| formula | method | remark | result |
|---|---|---|---|
| In<sub>x</sub>Al<sub>1−x</sub>As (x = 0.125)/Al<sub>0.375</sub>Ga<sub>0.625</sub>As<sub>0.9375</sub>Sb<sub>0.0625</sub> interface, coherently strained to (110)-oriented GaAs | HSE06+SOC | - | CBO (Al<sub>0.375</sub>Ga<sub>0.625</sub>As<sub>0.9375</sub>Sb<sub>0.0625</sub> − In<sub>0.125</sub>Al<sub>0.875</sub>As) 0.184 eV; VBO (In<sub>0.125</sub>Al<sub>0.875</sub>As − Al<sub>0.375</sub>Ga<sub>0.625</sub>As<sub>0.9375</sub>Sb<sub>0.0625</sub>) -0.333 eV; computed band gap E<sub>g</sub> of In<sub>0.125</sub>Al<sub>0.875</sub>As 1.813 eV; computed band gap E<sub>g</sub> of Al<sub>0.375</sub>Ga<sub>0.625</sub>As<sub>0.9375</sub>Sb<sub>0.0625</sub> 1.664 eV |
| LuMg (110)/hexagonal GaN (11-20) junction | r2SCAN+rVV10 | this method failed a lab check: work of separation | work of separation (WoS) 2.56 J m-2 |
| FeCo (110)/rhombohedral MoS<sub>2</sub> (0001) junction | r2SCAN+rVV10 | - | shortest interatomic distance across the interface 2.23 Å; potential step due to the interface dipole 0.18 eV |
| ZnTe/Hg0.0625Cd0.9375Se0.875Te0.125 on ZnTe(001) | HSE06+SOC | - | CBO (Hg<sub>0.0625</sub>Cd<sub>0.9375</sub>Se<sub>0.875</sub>Te<sub>0.125</sub> − ZnTe) -1.414 eV; VBO (ZnTe − Hg<sub>0.0625</sub>Cd<sub>0.9375</sub>Se<sub>0.875</sub>Te<sub>0.125</sub>) 0.530 eV; computed band gap E<sub>g</sub> of ZnTe 1.989 eV; computed band gap E<sub>g</sub> of Hg<sub>0.0625</sub>Cd<sub>0.9375</sub>Se<sub>0.875</sub>Te<sub>0.125</sub> 1.104 eV |
| CaHBr (001)/MgO (100) junction | r2SCAN+rVV10 | - | work of separation (WoS) 0.26 J m-2; shortest interatomic distance across the interface 3.22 Å; potential step due to the interface dipole -0.13 eV |
| TaN (10-11) (P-62m)/Bi<sub>4</sub>Ge<sub>3</sub>O<sub>12</sub> (110) junction | r2SCAN+rVV10 | this method failed a lab check: work of separation | work of separation (WoS) 1.86 J m-2 |
| Pm (0001) contact to ScAl<sub>3</sub>N<sub>4</sub> (010) [wurtzite (11-20)] | r2SCAN+rVV10 with HSE06 band edges | this method failed a lab check: a barrier's change between two metals on one substrate; 4f levels left out | barrier height Φ<sub>Bn</sub> 2.06 eV; barrier height Φ<sub>Bp</sub> 2.98 eV |
| TaSi<sub>2</sub>/Si (001) interface, with Y segregation | DFT (r2SCAN) | - | interfacial energy 1.30 J m-2 |
| amorphous Zr0.7Ti0.3O2 on Ge | r2SCAN with hybrid band edges | a learned potential made the glass; this method failed its lab check | conduction-edge offset (Zr<sub>0.7</sub>Ti<sub>0.3</sub>O<sub>2</sub> relative to Ge) 1.775 eV; valence-edge offset (barrier for holes) 2.583 eV |
| TaGe<sub>2</sub>/GaP (110) interface | r2SCAN with HSE06 band edges | this method failed a lab check: a barrier's change between two contacts on one III–V crystal; this method failed a lab check: a barrier's change between two nitrides or other such compounds on Si or Ge | barrier height Φ<sub>Bn</sub> 0.98 eV; barrier height Φ<sub>Bp</sub> 1.25 eV |
| rhombohedral Al<sub>2</sub>O<sub>3</sub> (01-12)/Ca<sub>2</sub>Si (001) heterojunction | r2SCAN+rVV10 with HSE06 band edges | - | VBO (Al<sub>2</sub>O<sub>3</sub> − Ca<sub>2</sub>Si) -5.11 eV; CBO (Al<sub>2</sub>O<sub>3</sub> − Ca<sub>2</sub>Si) 2.41 eV |
| V/3C-SiC (110) interface | DFT (r2SCAN) | - | interfacial energy 0.78 J m-2 |